Calculated properties

[r²SCAN+rVV10] Ga2Se [P-3]: formation energy = -0.39 eV/atom
[r²SCAN+U] Mg3Mo2O6 [C2/m]: formation energy = -2.50 eV/atom
[DFT (PBEsol)] Ti₃Mn₅Al intermetallic [P6₃/mcm]: formation energy = -0.29 eV/atom
[r2SCAN meta-GGA] tantalum tungsten nitride TaW₂N₅ [P2₁/c]: formation energy = -0.71 eV/atom
[DFT (PBEsol)] tantalum platinum carbide Ta₄PtC₃ [P6₃/mmc]: formation energy = -0.68 eV/atom
[r²SCAN+D4] Bi2PoTeSe [P2/m]: formation energy = -0.32 eV/atom
[r2SCAN meta-GGA] SrW5Ge3 [P4/mmm]: formation energy = 0.14 eV/atom
[r2SCAN meta-GGA] strontium yttrium bismuth selenide Sr₂YBiSe₅ [C2/m]: formation energy = -1.78 eV/atom